r2SCAN predicts that Dy2W3O12 (dysprosium tungsten oxide) [R-3c, no. 167] (remark: 4f moments left out) has a net magnetization of 0.00 μ_B/atom.
r2SCAN+U predicts that CsRbV2F6 (cesium rubidium vanadium fluoride) [P63/mmc, no. 194] has a net magnetization of 0.00 μ_B/atom.
r2SCAN gives CaMg(CO3)2 [P-4n2] a net magnetization of 0.00 μ_B/atom.
r2SCAN+U predicts that B-type Nd2O3 [C2/m] (remark: 4f moments left out) has a net magnetization of 0.00 μ_B/atom.
r2SCAN predicts that Ti3N2 (titanium nitride) [C2/m, no. 12] has a net magnetization of 0.00 μ_B/atom.
r2SCAN+rVV10 predicts that NbGaSi [Fdd2] has a net magnetization of 0.00 μ_B/atom.
r2SCAN gives Cu2S (copper sulfide) [P-31c, no. 163] a net magnetization of 0.00 μ_B/atom.
r2SCAN gives Ba3NaSiS3 [Pban, no. 50] a net magnetization of 0.00 μ_B/atom.
r2SCAN predicts that ScReC2 (scandium rhenium carbide) [R3m, no. 160] has a net magnetization of 0.00 μ_B/atom.
r2SCAN gives the Sc-In compound ScIn [Pm-3m, no. 221] a net magnetization of 0.00 μ_B/atom.
r2SCAN+rVV10 predicts that Bi3Pt2Rh2Zr3Li2KTe2 [P-4m2, no. 115] has a net magnetization of 0.00 μ_B/atom.
r2SCAN gives Fe2CoB3 [P-1] a net magnetization of 0.75 μ_B/atom.
r2SCAN predicts that PmScO3 (promethium scandium oxide) [Pnma, no. 62] (remark: 4f moments left out) has a net magnetization of 0.00 μ_B/atom.
r2SCAN gives Li2ZrN2 (lithium zirconium nitride) [P-3m1, no. 164] a net magnetization of 0.00 μ_B/atom.
r2SCANh predicts that RhAg14I3F12 [C2/m, no. 12] has a net magnetization of 0.07 μ_B/atom.
r2SCAN predicts that Pd2Cu9Zn5Sb2 (palladium copper zinc antimonide) [P4mm, no. 99] has a net magnetization of 0.00 μ_B/atom.
r2SCAN+U predicts that Ti9W2O24 (titanium tungsten oxide) [P21, no. 4] has a net magnetization of 0.00 μ_B/atom.
r2SCAN predicts that CsPt8Si8 [C2/m] has a net magnetization of 0.00 μ_B/atom.
r2SCAN predicts that Ti5TaC3 (titanium tantalum carbide) [C2/m, no. 12] has a net magnetization of 0.00 μ_B/atom.
r2SCAN+rVV10 predicts that EuMg3(BF4)8 [P-1] (remark: the magnetic order is undecided) has a net magnetization of 0.16 μ_B/atom.
r2SCAN+rVV10 gives TcSbAs23Te23Se24 [P1, no. 1] a net magnetization of 0.00 μ_B/atom.
r2SCAN gives AlNaSiSe4 [I-4, no. 82] a net magnetization of 0.00 μ_B/atom.
HSE06 predicts that Y7Cu16O32B [P1, no. 1] (remark: the magnetic order is undecided) has a net magnetization of 0.00 μ_B/atom.
r2SCAN gives BaPtSi (barium platinum silicide) [Cmce, no. 64] a net magnetization of 0.00 μ_B/atom.
r2SCAN gives MnSrTeO6 [P312, no. 149] a net magnetization of 0.00 μ_B/atom.
r2SCAN predicts that Bi2MgS4 [Pnma] has a net magnetization of 0.00 μ_B/atom.
HSE06 gives Co16Zn15SiO48 [P1, no. 1] a net magnetization of 0.00 μ_B/atom.
r2SCAN predicts that ZrPd6Sn [Fm-3m] has a net magnetization of 0.00 μ_B/atom.
HSE06 gives Ba2CuInS4 (barium copper indium sulfide) [I-4, no. 82] a net magnetization of 0.00 μ_B/atom.
r2SCAN gives Rh2TlAs2 (rhodium thallium arsenide) [P4/nmm, no. 129] a net magnetization of 0.00 μ_B/atom.
r2SCAN+rVV10 predicts that Ca2BeP2 (calcium beryllium phosphide) [Ibam, no. 72] has a net magnetization of 0.00 μ_B/atom.
r2SCAN predicts that Sc2OsSi2 (scandium osmium silicide) [C2/m, no. 12] has a net magnetization of 0.00 μ_B/atom.